crystal  space group  system  functional  remark  result
splitting of SiF2N(CH3)2* into N(CH3)2* and SiF2* on the (010) face of NiSi terminated by nickel and silicon (b the shortest axis, c the longest)  -  -  harmonic transition-state theory on RPBE//rev-vdW-DF2  -  log10 of the forward rate constant in s⁻¹ (200 °C) 6.7; log10 of the forward rate constant in s⁻¹ (300 °C) 7.8; log10 of the forward rate constant in s⁻¹ (400 °C) 8.6; log10 of the backward rate constant in s⁻¹ (300 °C, per site at unit coverages) 6.9
wurtzite AlN  P63mc  substitutional Ga impurity at the Al site paired with a substitutional C impurity at the N site, charge -1, C3v symmetry, atom: the defect's C, with 3 Al and 1 Ga as neighbours  HSE06 at r²SCAN's lattice  -  single-atom (Einstein) wavenumber (stiffest axis, with all other atoms held) 779 cm-1
pristine monoclinic HfO2(-111)  -  N atom (bonded to 3 F, and to Hf of the surface) of intact adsorbed NF3, at a coverage of 0.76/nm²  r²SCAN on r²SCAN+rVV10 geometries  at best metastable, as a reacted form is lower  Bader charge of N (ground state) 0.84 e
an N vacancy with added 2 H near the interface of Si3N4 on the polar faces of GaN  -  1.5 Å into the amorphous Si3N4 from interface 1, the Ga face, (0001), of GaN against Si3N4  HSE06 hybrid DFT  one site in one model; the defect moves or rebonds away from this site; not checked against measurements  passivation reaction energy (negative if exothermic) exchanging atoms with H2 molecules (Fermi level at mid-gap of GaN) -1.17 eV
F⁻-induced Si-O bond rupture with NH4⁺ present in the Si(OSiH3)2(OH)-OH cluster model of SiO2 in aqueous media  -  associative alternative to the most favorable pathway found, 1 M etchant as a preformed complex, 3 added explicit waters  r²SCAN-D4/SMD//B3LYP-D4  this method missed its lab check  Gibbs energy barrier at 25 °C (largest rise from the reactants or any minimum reached first) 65.7 kJ/mol
trimethylsilylated α-cristobalite SiO2(101) (2.4 OSiMe3/nm², 2.4 OH/nm²)  -  Cl atom (bonded to Mo; accepting an H bond from O; one of 2 alike) of intact adsorbed MoCl5, at a coverage of 0.61/nm²  HSE06 ΔSCF on r²SCAN+rVV10 geometries  its lab check passed, but had no case like this; one of several forms of this termination  core-level Cl 2p3/2 binding energy (from the vacuum level of the adsorbate-free surface, calibrated to one measured line) 203.77 eV
CdS (cadmium sulfide)  P63mc  wurtzite phase, under pure shear stress on the (0001) plane in the [1-100] direction  RPBE  -  true shear stress (at 1.4% shear strain) 0.21 GPa; true shear stress (at 3.5% shear strain) 0.53 GPa; true shear stress (at 7% shear strain) 1.04 GPa; true shear stress (at 10.5% shear strain) 1.52 GPa; true shear stress (at 14% shear strain) 1.97 GPa; true shear stress (at 17.5% shear strain) 2.36 GPa
Ca-substituted GaAs (F-43m, Ga-site dopant fraction 6.25%, dopant concentration 1.4×10²¹ cm⁻³)  -  periodic dopants in charge state q = 0, undoped lattice parameters from r2SCAN, w/o SOC  LAK on r²SCAN geometries  not checked against measurements  shift of the valence band edge on doping (aligned at the host's cores) 0.094 eV; spectral weight kept by the valence band edge 88 %; share of the valence band edge on Ca 4.5 %; shift of the conduction band edge on doping (aligned at the host's cores) 0.111 eV; spectral weight kept by the conduction band edge 84 %; share of the conduction band edge on Ca 0.0 %
Al(CH3)2 adsorbed on the mixed aluminum/iridium-terminated (110) face of IrAl already covered with 7.8 chlorine atoms per square nanometer  -  supercell area of 1.02 nm²  r²SCAN+rVV10//rev-vdW-DF2  the same calculation in rev-vdW-DF2 missed its lab check on clean surfaces  formation energy (against Al(s), CH4(g) and H2(g)) -0.30 eV
N2 adsorbed on fluorinated anatase TiO2(101), with 5.2 terminal F and 5.2 bridging F per nm²  -  coverage 0.86 per nm², intact  rev-vdW-DF2//r²SCAN+rVV10  not checked against measurements  adsorption energy (negative if bound) -0.10 eV
θ-Al2O3  -  Cr diffusing interstitially, path: the lowest for long-range travel along one line, charge 0  r2SCAN meta-GGA  a rival form or path lies close; the supercell may bias an open shell's anisotropy; not checked against measurements  lowest principal value of the saddle's elastic dipole less the ground state's orientation average (positive if it expands the crystal) -1.6 eV; middle principal value of the saddle's elastic dipole less the ground state's orientation average (positive if it expands the crystal) -0.4 eV; highest principal value of the saddle's elastic dipole less the ground state's orientation average (positive if it expands the crystal) 1.4 eV
1L-SnSe2 on polar 1L-Ga2Se3 (α-In2Se3 type)  -  1×1 top layer, 1×1 polar bottom layer strained to fit, its intrinsic dipole pointing to SnSe2 above its fourfold side  rev-vdW-DF2 with spin-orbit coupling  not checked against measurements; rough, as the gap is nearly or fully closed  calculated band gap 0.01 eV
gas-phase dissociative ionization e⁻ + Ga(SiMe3)Cl2 → GaCl2 + SiMe3⁺ + 2 e⁻  -  -  CCSD(T)//ωB97X-D3(BJ)  not checked against measurements  thermochemical threshold energy at 0 K 9.45 eV
substrate-free Hf0.5Zr0.5O2 film with a thickness of 6 cation layers, cut parallel to the (010) plane of the polar Pca21 crystal  -  polarization parallel to c, Hf–Zr alternating plane stacking, 2 by 1 cell, uncovered surfaces, 2 Gd for Hf with 1 O vacancy per 53 Å² of cell area, dopants mid-slab  r²SCAN+rVV10  not checked against measurements; the doped film is only metastable  mean change on doping in the bond vectors of cation layer 1 (counted from the surface, mean of both faces) 0.16 Å; mean change on doping in the bond vectors of cation layer 2 (counted from the surface, mean of both faces) 0.42 Å; mean change on doping in the bond vectors of cation layer 3 (counted from the surface, mean of both faces) 0.34 Å
the aqueous conversion of [ReO3(H2PO4)(H2O)2] (distorted octahedral, singlet, ligand bound by 1 phosphoryl O, protonated at phosphoryl O ×2) to [ReO3(H2PO4)(H2O)] (trigonal bipyramidal, singlet, ligand bound by 1 phosphoryl O, protonated at phosphoryl O ×2)  -  balanced by liquid water; ligand, in any protonation state: phosphate  LC-ωPBE-D3(BJ)/SMD//B3LYP-D4 with no outer waters  not checked against measurements  standard Gibbs energy change at 25 °C 7.9 kJ/mol
bilayer of GaSe-type GaInSe2 (Se-Ga-In-Se from the bottom) on GaSe-type GaInSe2 (Se-In-Ga-Se from the bottom) sliding from AbbA BaaB to AbbA CbbC stacking  -  site order: bottom to top, uppercase = anion  optB86b-vdW  not checked against measurements; sensitive to the choice of valence shells  interlayer binding energy (in AbbA CbbC stacking) 18.97 meV/Å²; sliding barrier (out of AbbA CbbC stacking) 23.07 meV per unit cell; sliding barrier per area (out of AbbA CbbC stacking) 1.758 meV/Å²; sliding barrier (out of AbbA BaaB stacking) 13.88 meV per unit cell; peak interlayer shear stress (out of AbbA CbbC stacking) 390 MPa
(V_O + Cl) near the interface of β-Ga2O3(-201) with overlying amorphous SiO2  -  1.0 Å deep, β-Ga2O3 side of interface 1  HSE06 hybrid DFT  one site in one model; this method missed its lab check  isotropic Ga-69 hyperfine coupling of the atom with the most spin (charge state 0) 5963.7 MHz
zinc-blende GaAs  F-43m  Mn on Ga's site, charge 0, spin 2, about C3v symmetry, nucleus: As with 3 Ga at 2.43 to 2.44 Å and 1 Mn at 2.50 Å, 2.5 Å from the atom with the most spin, mean of 3 alike  r²SCAN on HSE06 geometries  the isotropic part lacks core polarization; in a test radical the isotropic part was over 25% off the all-electron value  isotropic ⁷⁵As hyperfine coupling a 9.76 MHz; axial ⁷⁵As hyperfine coupling b (A∥ = a + 2b) -2.89 MHz
Co  Fm-3m  interstitial-interstitial C–O complex, supercell: 108 sites, separation: 4.31 Å, shared host neighbors: none, Co neighbors: 6 for C, 6 for O  RPBE on rescaled r²SCAN geometries  not checked against measurements  binding energy (positive if they attract) -0.027 eV
bare β-Si3N4 (0001) surface  -  C atom (in C12H9Co2O6; bonded to 3 H and C; one of 3 alike) of reacted dicobalt hexacarbonyl tert-butylacetylene (split into C12H9Co2O6 (on N and Si) and H (on N)), at a coverage of 0.67/nm²  HSE06 ΔSCF on r²SCAN+rVV10 geometries  not checked against measurements; the surface is metastable, as it has a lower form; other products may be lower  core-level C 1s binding-energy shift (relative to C bonded to 3 H and C in gaseous CCTBA) -0.57 eV
Ti  P63/mmc  Cl diffusing interstitially  r2SCAN meta-GGA  not checked against measurements  migration barrier for diffusion within the (001) plane (without zero-point energy) 1.25 eV; migration barrier for diffusion within the (001) plane (with zero-point energy) 1.23 eV
Hf0.5Zr0.5O2:Lu (Pca2₁, 6.25% cation-site substitution, 1.56% of O sites vacant for charge balance)  -  Hf15Zr15Lu2O63 SQS supercell, one configuration, matched to the polar phase's (111) plane at 0% biaxial strain, own lowest-energy orientation  HSE06 on r²SCAN+rVV10 geometries  not checked against measurements  highest filled level relative to the polar Pca21 film's (aligned at the anions) 0.00 eV; lowest empty level relative to the polar Pca21 film's (aligned at the anions) 0.00 eV
vapor-phase ligand metathesis of RhH2F4 with BH3 giving RhH3F3 and BH2F  -  -  ωB97X-D3(BJ)  a species has a lower, rearranged form  Rh-H distance (new bond in the first product) 1.56 Å; Rh-H Mayer bond order (new bond in the first product) 0.78; Hirshfeld charge on the Rh in the first product 0.69 e
SiO2 on Si0.75Ge0.25(110) pseudomorphic to Si  -  Si dangling bond (backed by three Si, a centre of the Pb family) near the interface, 0.9 Å into the Si0.75Ge0.25 from interface 1, total charge 0, reaction: Si-H → bare Si + H on a nearby anion  r2SCAN meta-GGA  one path at one site in one model; the end is hardly a minimum; the same calculation in HSE06 missed its lab check  reverse barrier 0.00 eV; reaction energy (final less initial state) 2.04 eV
amorphous oxide with a metal composition of In:Ga:Zn = 2:1:2  -  O atom (bonded to 1 In, 2 Ga and 1 Zn; 3.92 Å from the defect) at interstitial H (charge +1; as a hydroxyl; nearest metals Zn at 2.5 Å, Zn at 2.6 Å, In at 2.8 Å, In at 2.8 Å and In at 3.2 Å)  HSE06 on r²SCAN geometries  such values missed their lab check; a learned potential made the glass; includes a lasting rearrangement of the glass  quadrupole coupling C_Q of ¹⁷O 2.23 MHz
a Si dangling bond (backed by two Si and one O) near the interface of HfO2 on Si(001)  -  0.6 Å into the Si from interface 2, the lower (001) face of Si against HfO2, total charge 0, reaction: among the atoms of Si-F + H2O, a step that breaks Si-F, Hf-O, O-Hf, Hf-O and O-H and forms Si-O, O-Hf, O-H, Hf-F and Hf-O  HSE06 hybrid DFT  one path at one site in one model; a more direct path may be much lower; an end point may not be fully relaxed; more than one step, with one saddle converged; not checked against measurements  energy of the transition state relative to the neutral passivated site alone and H2O in the gas 1.05 eV
hexagonal La2O3  P-3m1  Ni on La's site, net spin 3 μB at charge 0 and 2 μB at charge -1  HISS  -  mass-weighted displacement ΔQ between the charge states (0/-1) 2.36 amu^½ Å; largest displacement of an atom between the charge states (0/-1) 0.21 Å
amorphous gallium zinc oxide with an atomic Ga:Zn ratio of 5:1  -  Ga atom (bonded to 4 O at 1.80 to 1.88 Å), pristine, quenched model 5  LAK on r²SCAN geometries  such values missed their lab check; a learned potential made the glass  quadrupole coupling C_Q of ⁷¹Ga 26.0 MHz
pristine β-Ga2O3(010)  -  etch step *Ga + *OH + HF(g) → *Ga-F + H2O(g) (HF turning OH into H2O; once the site has reacted with 1 HF), cell area 1.37 nm²  r²SCAN+rVV10  the surface is metastable, as it has a lower form; so low a frequency is only rough  lower bound on the transition state's imaginary frequency 122 cm-1
GeSe2 glass  -  one H2O molecule, at the transition state in the bottleneck of one simulation cell, centered 2.38 Å from the nearest atom of the unperturbed glass, shortest contact H···Se 2.55 Å  r²SCAN+rVV10  a learned potential made the glass  harmonic wavenumber of the guest with the glass held still (highest mode) 3770 cm-1; harmonic wavenumber of the guest with the glass held still (2nd highest mode) 3680 cm-1; harmonic wavenumber of the guest with the glass held still (3rd highest mode) 1600 cm-1; harmonic wavenumber of the guest with the glass held still (4th highest mode) 360 cm-1; harmonic wavenumber of the guest with the glass held still (5th highest mode) 230 cm-1; harmonic wavenumber of the guest with the glass held still (6th highest mode) 200 cm-1
SiO2 on 4H-SiC(0001) and (000-1)  -  C dangling bond (backed by three Si) with added F (charge 0; 0.2 Å into the 4H-SiC from the interface at the C face (000-1) of 4H-SiC; nearest its centre are C at 0.7 Å, F at 0.7 Å and Si at 2.1 Å) in a stack  PBEsol on HSE06 geometries  atoms' shifts narrowly missed their lab check; one small model of the interface  initial-state C 1s binding-energy shift caused by the defect (one atom 0.7 Å from the defect's centre) 1.91 eV; initial-state Si 2p binding-energy shift caused by the defect (one atom 2.1 Å from the defect's centre) 0.00 eV; initial-state Si 2p binding-energy shift caused by the defect (mean over 2 atoms 2.2 Å from the defect's centre) 0.04 eV; initial-state O 1s binding-energy shift caused by the defect (one atom 2.8 Å from the defect's centre) -0.26 eV; initial-state C 1s binding-energy shift caused by the defect (mean over 2 atoms 3.0 Å from the defect's centre) 0.08 eV; initial-state O 1s binding-energy shift caused by the defect (one atom 3.0 Å from the defect's centre) -0.25 eV
antiparallel bilayer of GaSe-type AlSe on PtSe2 midway between AbC AccA and AbC BaaB stacking  -  site letters run upward, cations lowercase and anions uppercase, layers constrained to equal in-plane lattice constants  r²SCAN+rVV10  not checked against measurements  energy relative to AbC AccA stacking 14.28 meV per unit cell; interlayer spacing between the facing atomic planes 3.341 Å; electrostatic potential step (vacuum above minus below) 176.4 mV